Calculated properties

Al2PAs (space group P-4m2) was studied in GFN1-xTB (tight binding), where its arithmetic mean of the Voigt and Reuss shear moduli equals 33.45 GPa, its Hill-averaged Young's modulus equals 86.40 GPa, its elastic modulus C11 equals 122.2 GPa, its elastic modulus C12 equals 31.47 GPa, its elastic modulus C13 equals 54.08 GPa and its elastic modulus C33 equals 97.71 GPa. TaNbP2 (space group P-6m2) was studied in PET-OMat-S (machine-learned potential) (remark: doubtful: it relaxed to a cell whose proportions differ from the given one's by over 8%), where its arithmetic mean of the Voigt and Reuss shear moduli equals 66.05 GPa, its Hill-averaged Young's modulus equals 176.2 GPa, its elastic modulus C11 equals 229.2 GPa, its elastic modulus C12 equals 120.4 GPa, its elastic modulus C13 equals 170.3 GPa and its elastic modulus C33 equals 236.3 GPa. Within GFN1-xTB (tight binding), hexagonal diamond Si (space group P6_3/mmc) is found to have an arithmetic mean of the Voigt and Reuss shear moduli of 44.43 GPa, a Hill-averaged Young's modulus of 113.1 GPa, an elastic modulus C11 of 149.8 GPa, an elastic modulus C12 of 54.13 GPa, an elastic modulus C13 of 41.82 GPa and an elastic modulus C33 of 170.7 GPa. Experiment gives Si (Fd-3m) a shear modulus of 68.1 GPa (Voigt average of single-crystal constants) and a Young's modulus of 170 GPa (single crystal, bulk value). Within MACE-MPA-0 (machine-learned potential), Li2Pd3SSe8 (space group R-3m) is found to have an arithmetic mean of the Voigt and Reuss shear moduli of 9.48 GPa, a Hill-averaged Young's modulus of 26.41 GPa, an elastic modulus C11 of 67.37 GPa, an elastic modulus C12 of 36.77 GPa, an elastic modulus C13 of 28.03 GPa and an elastic modulus C33 of 53.52 GPa. Within GFN1-xTB (tight binding), Ga2PAs (space group Cm) (on the lattice of In2PAs) is found to have an arithmetic mean of the Voigt and Reuss shear moduli of 25.16 GPa, a Hill-averaged Young's modulus of 57.84 GPa, a Poisson's ratio (Hill) of 0.149, a polycrystalline P-wave velocity of 4.041 km s⁻¹, a vt (polycrystal) of 2.595 km s⁻¹ and a Debye temperature (elastic) of 281.9 K. Within rigid-ion Morse (force field), lithium niobate-type MgTiO3 is found to have an arithmetic mean of the Voigt and Reuss shear moduli of 103.7 GPa, a Hill-averaged Young's modulus of 264.3 GPa, an elastic modulus C11 of 344.7 GPa, an elastic modulus C12 of 127.0 GPa, an elastic modulus C13 of 119.3 GPa and an elastic modulus C33 of 333.1 GPa. Within PET-OMat-S (machine-learned potential), NbP (space group Fm-3m) is found to have an arithmetic mean of the Voigt and Reuss shear moduli of 78.94 GPa, a Hill-averaged Young's modulus of 207.2 GPa, an energy relative to the I41md phase of 402.3 meV/atom, a Poisson's ratio (Hill) of 0.312, a polycrystalline P-wave velocity of 6.809 km s⁻¹ and a vt (polycrystal) of 3.558 km s⁻¹. Within MACE-MPA-0 (machine-learned potential), cubic perovskite GeTiO3 is found to have an arithmetic mean of the Voigt and Reuss shear moduli of 59.94 GPa, a Hill-averaged Young's modulus of 159.5 GPa, an elastic modulus C11 of 271.9 GPa, an elastic modulus C12 of 99.64 GPa, an elastic modulus C44 of 46.85 GPa and a Poisson's ratio (Hill) of 0.331. YIn2GaN4 (space group Cm) was studied in PET-MAD-S 1.6+D3(BJ) (machine-learned potential), where its arithmetic mean of the Voigt and Reuss shear moduli equals 47.86 GPa, its Hill-averaged Young's modulus equals 128.6 GPa, its Poisson's ratio (Hill) equals 0.344, its polycrystalline P-wave velocity equals 5.720 km s⁻¹, its vt (polycrystal) equals 2.790 km s⁻¹ and its Debye temperature (elastic) equals 378.4 K. Within MACE-MPA-0 (machine-learned potential), Au2Ni3In2 (space group Cm) is found to have an arithmetic mean of the Voigt and Reuss shear moduli of 22.66 GPa, a Hill-averaged Young's modulus of 62.74 GPa, a Poisson's ratio (Hill) of 0.385, a polycrystalline P-wave velocity of 3.295 km s⁻¹, a vt (polycrystal) of 1.427 km s⁻¹ and a Debye temperature (elastic) of 186.5 K. Within PET-OMat-S+D3(BJ) (machine-learned potential), Janus SnSSe (space group P3m1) is found to have an arithmetic mean of the Voigt and Reuss shear moduli of 19.90 GPa, a Hill-averaged Young's modulus of 50.23 GPa, an elastic modulus C11 of 112.8 GPa, an elastic modulus C12 of 31.56 GPa, an elastic modulus C13 of 16.43 GPa and an elastic modulus C33 of 30.31 GPa. InGaN2 (space group P3m1) was studied in LDA, where its arithmetic mean of the Voigt and Reuss shear moduli equals 75.30 GPa, its Hill-averaged Young's modulus equals 196.2 GPa, its elastic modulus C11 equals 266.5 GPa, its elastic modulus C12 equals 115.0 GPa and its elastic modulus C13 equals 101.2 GPa. Ca2SbBr (space group P-6m2) was studied in PET-OMat-S (machine-learned potential), where its arithmetic mean of the Voigt and Reuss shear moduli equals 10.01 GPa, its Hill-averaged Young's modulus equals 26.66 GPa and its Poisson's ratio (Hill) equals 0.332. Within GGA-PBE, B3P2Sb (space group Imm2) is found to have an arithmetic mean of the Voigt and Reuss shear moduli of 127.2 GPa, a Hill-averaged Young's modulus of 291.3 GPa, a Poisson's ratio (Hill) of 0.145, an empirically estimated Vickers hardness of 19.21 GPa and a polycrystalline P-wave velocity of 8.361 km s⁻¹. Within LDA, CdZn2Se3 (space group P3m1) is found to have an arithmetic mean of the Voigt and Reuss shear moduli of 24.58 GPa, a Hill-averaged Young's modulus of 65.48 GPa, an elastic modulus C11 of 101.4 GPa, an elastic modulus C12 of 46.23 GPa and an elastic modulus C13 of 42.90 GPa. Hg4Se3Te (space group P3m1) was studied in SevenNet-l3i5 (machine-learned potential), where its arithmetic mean of the Voigt and Reuss shear moduli equals 10.65 GPa, its Hill-averaged Young's modulus equals 29.27 GPa, its elastic modulus C11 equals 53.55 GPa, its elastic modulus C12 equals 35.08 GPa, its elastic modulus C13 equals 27.43 GPa and its elastic modulus C33 equals 62.54 GPa. Within SevenNet-l3i5 (machine-learned potential), Co3Fe (space group Pm-3m) is found to have an arithmetic mean of the Voigt and Reuss shear moduli of 74.45 GPa, a Hill-averaged Young's modulus of 200.0 GPa, an elastic modulus C11 of 253.2 GPa, an elastic modulus C12 of 192.6 GPa, an elastic modulus C44 of 133.7 GPa and a Poisson's ratio (Hill) of 0.343. B1 ZnO was studied in GGA-PBE, where its arithmetic mean of the Voigt and Reuss shear moduli equals 61.70 GPa, its elastic modulus C44 equals 81.51 GPa and its vt (polycrystal) equals 3.053 km s⁻¹. Experiment gives ZnO (wurtzite, P63mc) a shear modulus of 45 GPa. Experiment gives ZnO (zincite, P63mc) a transverse speed of sound of 2.803 km/s (polycrystal, 298 K, 99% dense, ultrasonic interferometry). Ba2TiNbO6 (space group P4/mmm) was studied in SevenNet-l3i5 (machine-learned potential), where its arithmetic mean of the Voigt and Reuss shear moduli equals 85.21 GPa, its Hill-averaged Young's modulus equals 216.3 GPa, its elastic modulus C11 equals 279.0 GPa, its elastic modulus C12 equals 98.55 GPa, its elastic modulus C13 equals 96.61 GPa and its elastic modulus C33 equals 264.5 GPa. Mg3ZnO4 (space group Cmmm) was studied in rigid-ion Morse (force field), where its arithmetic mean of the Voigt and Reuss shear moduli equals 103.6 GPa, its Hill-averaged Young's modulus equals 259.1 GPa and its energy relative to the C2/m phase equals 0.26 meV/atom. Within PET-OMat-S (machine-learned potential), Ta4Si3Ge (space group Pmmm) is found to have an arithmetic mean of the Voigt and Reuss shear moduli of 76.55 GPa and a Hill-averaged Young's modulus of 199.4 GPa. Within PET-OMAD-S (machine-learned potential), K3P (space group P6_3/mmc) (on the lattice of K3As) is found to have an arithmetic mean of the Voigt and Reuss shear moduli of 4.29 GPa, a Hill-averaged Young's modulus of 11.34 GPa, an elastic modulus C11 of 16.40 GPa, an elastic modulus C12 of 11.39 GPa, an elastic modulus C13 of 3.64 GPa and an elastic modulus C33 of 26.02 GPa. Within SevenNet-0 (machine-learned potential), LaScTa2O8 (space group Cm) is found to have an arithmetic mean of the Voigt and Reuss shear moduli of 48.16 GPa, a Hill-averaged Young's modulus of 122.2 GPa, a Poisson's ratio (Hill) of 0.269, a polycrystalline P-wave velocity of 4.761 km s⁻¹, a vt (polycrystal) of 2.678 km s⁻¹ and a Debye temperature (elastic) of 369.1 K. Within PET-MAD-S 1.6 (machine-learned potential), HfTiN2 (space group C2/m) is found to have an arithmetic mean of the Voigt and Reuss shear moduli of 141.5 GPa, a Hill-averaged Young's modulus of 352.2 GPa, a Poisson's ratio (Hill) of 0.245, a polycrystalline P-wave velocity of 6.508 km s⁻¹, a vt (polycrystal) of 3.783 km s⁻¹ and a Debye temperature (elastic) of 567.4 K. GdLaO3 (space group P3m1) was studied in SevenNet-0 (machine-learned potential), where its arithmetic mean of the Voigt and Reuss shear moduli equals 28.67 GPa, its Hill-averaged Young's modulus equals 79.51 GPa, its elastic modulus C11 equals 190.8 GPa, its elastic modulus C12 equals 124.9 GPa, its elastic modulus C13 equals 78.68 GPa and its elastic modulus C33 equals 140.7 GPa. ZrSiTe (space group P4/nmm) was studied in PET-MAD-S 1.6 (machine-learned potential) (remark: doubtful: it relaxed to a cell whose proportions differ from the given one's by over 8%), where its arithmetic mean of the Voigt and Reuss shear moduli equals 27.69 GPa, its Hill-averaged Young's modulus equals 64.82 GPa, its elastic modulus C11 equals 143.1 GPa, its elastic modulus C12 equals 36.50 GPa, its elastic modulus C13 equals 16.04 GPa and its elastic modulus C33 equals 16.68 GPa. Within GGA-PBE, rock-salt InN (space group Fm-3m) (on the lattice of HfN) is found to have an arithmetic mean of the Voigt and Reuss shear moduli of 132.9 GPa, a Hill-averaged Young's modulus of 341.4 GPa, an elastic modulus C11 of 442.5 GPa, an elastic modulus C12 of 175.6 GPa and an elastic modulus C44 of 132.5 GPa. Within PET-OMat-S (machine-learned potential), HfRuPdSi2 (space group I-4m2) is found to have an arithmetic mean of the Voigt and Reuss shear moduli of 83.65 GPa, a Hill-averaged Young's modulus of 217.4 GPa, an elastic modulus C11 of 268.6 GPa, an elastic modulus C12 of 155.0 GPa, an elastic modulus C13 of 112.7 GPa and an elastic modulus C33 of 327.2 GPa. Within PBE+D3(BJ), InAlAsSb (space group P3m1) is found to have an arithmetic mean of the Voigt and Reuss shear moduli of 26.77 GPa, a Hill-averaged Young's modulus of 68.80 GPa, an elastic modulus C11 of 92.68 GPa, an elastic modulus C12 of 38.38 GPa, an elastic modulus C13 of 26.54 GPa and an elastic modulus C33 of 111.8 GPa. Within CHGNet 0.3.0 (machine-learned potential), YVO3 (space group Imma) is found to have an arithmetic mean of the Voigt and Reuss shear moduli of 31.54 GPa, a Hill-averaged Young's modulus of 88.18 GPa, a Poisson's ratio (Hill) of 0.398, a polycrystalline P-wave velocity of 5.947 km s⁻¹, a vt (polycrystal) of 2.451 km s⁻¹ and a Debye temperature (elastic) of 361.9 K. InTe (space group P6_3/mmc) was studied in PBE+D3(BJ), where its arithmetic mean of the Voigt and Reuss shear moduli equals 12.74 GPa, its Hill-averaged Young's modulus equals 32.24 GPa, its elastic modulus C11 equals 49.73 GPa, its elastic modulus C12 equals 16.11 GPa and its elastic modulus C13 equals 10.78 GPa. AgBiAsI (space group R3m) was studied in MACE-MPA-0+D3(BJ) (machine-learned potential), where its arithmetic mean of the Voigt and Reuss shear moduli equals 8.49 GPa, its Hill-averaged Young's modulus equals 23.75 GPa, its elastic modulus C11 equals 58.91 GPa, its elastic modulus C12 equals 29.73 GPa, its elastic modulus C13 equals 31.63 GPa and its elastic modulus C33 equals 47.87 GPa.